formula & symmetry & case & theory & work function [eV] \\
\hline
tetragonal BeMo$_{2}$(301) slab & I4/mcm & - & r²SCAN & 4.1 \\
rhombohedral Sc$_{4}$GeTe$_{3}$(01-18) slab & R-3m & - & r²SCAN+rVV10 & 3.5 \\
tetragonal RuMoNb$_{6}$(116) slab & I4/mmm & - & r²SCAN+rVV10 & 4.2 \\
Hf2ZnN & Cmcm & (010) surface & r²SCAN & 4.7 \\